First-principles data

Calculations on Lu3NbO7 (Cmcm, orthorhombic) (lattice fixed to that of La3NbO7) with DFT-PBEsol (remark: doubtful) yield an effective mass of electrons of 1.03 mₑ.
With MN15-L, we obtain for LiCN (Pnma, orthorhombic) an effective mass of electrons of 2.03 mₑ.
With DFT-r2SCAN, we obtain for K4CuAgSbBi (Cm, monoclinic) an effective mass of electrons of 0.34 mₑ.
Calculations on CaSn2Te3 (Immm, orthorhombic) with DFT-r2SCAN (remark: doubtful) yield an effective mass of electrons of 0.13 mₑ.